Simulation summary

Q: What does r2SCAN+rVV10 give for restructured clean β-Ga2O3(010) after a surface uptake of 2.9 HBr nm⁻² (cell area 1.37 nm²) (remark: from a provisional projection)?
A: The mean ICOHP of the intact O–Ga back bonds before modification, for surface O bonded to 1 H of the added atoms is -6.89 eV and the mean ICOHP of the intact O–Ga back bonds after modification, for surface O bonded to 1 added H is -4.69 eV.

Q: What does r2SCAN+rVV10 give for the GaN(0001) surface precovered with 3/4 ML OH and 1/4 ML H2O atop Ga, with 5.7 HCl per nm² then adsorbed (cell area 1.05 nm²) (remark: a rebuilt layer, which a real surface needn't reach; from a provisional projection; the polar slab has an unscreened field; the starting surface has a lower form)?
A: The mean ICOHP of the intact N–Ga back bonds before modification, for surface N bonded to 1 H of the added atoms is -5.77 eV and the mean ICOHP of the intact N–Ga back bonds after modification, for surface N bonded to 1 added H is -5.75 eV.